r2SCAN run on InGaZnO4 (amorphous, quench rate = 3 K/ps), O atom (bonded to 1 In and 2 Ga; 3.84 Å from the defect) at an O vacancy holding two H (charge +2; as one H on metal and a hydroxyl; the missing O was bonded to 1 In, 1 Ga and 1 Zn; nearest metals In at 2.0 Å, Ga at 2.0 Å, Zn at 2.5 Å, Zn at 2.9 Å and Ga at 2.9 Å) (remark: such values missed their lab check; a learned potential made the glass) finished: quadrupole coupling C_Q of ¹⁷O = 3.46 MHz, field-gradient asymmetry η = 0.43